Formula, Case, Functional, Remark, Result
clean p(2×2)-reconstructed Si(100) surface with asymmetric dimers, "band of the N-C stretch of CH3 bonded to N (mixed with the rock of CH3 bonded to N; N-C stretch of CH2 bonded to C and N; the higher in wavenumber of 2 such; one mode per cell) at the reacting site after the step Hf(NEtMe)4 → Hf(NEtMe)3* + NEtMe*, 1.2 nm² cell", PBEsol, not checked against measurements; the product may have lower forms, infrared band strength per cell for out-of-plane polarisation 0.0 km/mol
Q³ α-cristobalite SiO2(101) surface (4.9 SiOH nm⁻²), "band of the C-C stretch of CH bonded to two C and Hf (mixed with the bend of CH bonded to two C and Hf; C-C stretch of CH3 bonded to C; the 3rd highest in wavenumber of 3 such; 2 modes per cell) at the reacting site after the step O-H* + Hf(MeCp)2Me(OMe) → O-Hf(MeCp)2(OMe)* + CH4, 1.6 nm² cell", PBEsol, "not checked against measurements; the product may have lower forms; rough, from few k-points", sum of the two in-plane components of the infrared intensity per cell 2.1 km/mol
β-Si3N4(0001) with surface densities of 6.0 nm⁻² for NH2 and 6.0 nm⁻² for NH, "band of the C-H stretch of CH3 bonded to N (the lower in wavenumber of 2 such; 2 modes per cell) at the reacting site after the step N-H* + SiMe3(NMe2) → N-SiMe2(NMe2)* + CH4, 1.5 nm² cell", PBEsol, not checked against measurements; the product may have lower forms, infrared band strength per cell for out-of-plane polarisation 110 km/mol